Formula  System  Theory  Remark  Result
Ti(CH3)2Cp2 adsorbed on Si-terminated C54-TiSi2(111) precovered with 5.5 I per nm²  cell cross-section 1.82 nm^2  rev-vdW-DF2  this method missed its lab check on clean surfaces; the surface itself rearranges  ΔE_ads (negative for stable adsorption) -0.57 eV; adsorption energy difference from the bare surface (positive if weaker) 0.11 eV
Hf(NMe2)4 adsorbed on GaAs(100)-(2×2), ending in As-S pairs  intact molecule, surface coverage 0.78 nm^-2  r2SCAN+rVV10  not checked against measurements; a bond of the surface opens  binding energy to the surface (negative if bound) -1.28 eV
GaCl3(ads) on bare monoclinic-phase HfO2(-111)  intact molecule, surface coverage 0.76 nm^-2  r2SCAN+rVV10  not checked against measurements; counts from the monomer, though the vapour can be largely dimers  binding energy to the surface (negative if bound) -3.06 eV
NH3(ads) on CH2CHCHCH2-precovered Mo(110) with a CH2CHCHCH2 areal density of 1.8 × 10^14 cm⁻²  cell cross-section 1.12 nm^2  rev-vdW-DF2  this method missed its lab check on clean surfaces; the layer has a lower arrangement that the search missed  ΔE_ads (negative for stable adsorption) -0.97 eV; adsorption energy difference from the bare surface (positive if weaker) 0.15 eV
ZnEt2 adsorbed on β-Si3N4(0001) with 6.0 Si-H and 6.0 NH per nm²  intact molecule, surface coverage 0.67 nm^-2  HSE06-D3//r2SCAN+rVV10  not checked against measurements  binding energy to the surface (negative if bound) -0.73 eV
CH4 adsorption on GaN(10-10) bearing Ga–OH and N–H terminations, one per top atom  intact molecule, surface coverage 1.01 nm^-2  r2SCAN+rVV10  not checked against measurements  binding energy to the surface (negative if bound) -0.20 eV
Co(acac)3 adsorbed on Co/Si-terminated CoSi(100) precovered with 20.5 Co per nm²  1.56 nm² cell, acac: acetylacetonate  optB88-vdW//rev-vdW-DF2  the same calculation in rev-vdW-DF2 missed its lab check on clean surfaces  ΔE_ads (negative for stable adsorption) -2.81 eV; adsorption energy difference from the bare surface (positive if weaker) -0.49 eV
Si2Cl6 adsorbed on Si0.5Ge0.5(100), with OH on each dimer's Si and H on its Ge, on alternate sides of the row  coverage 0.82 per nm², intact  rev-vdW-DF2//r2SCAN+rVV10  not checked against measurements; one random arrangement of the alloy  binding energy to the surface (negative if bound) -0.54 eV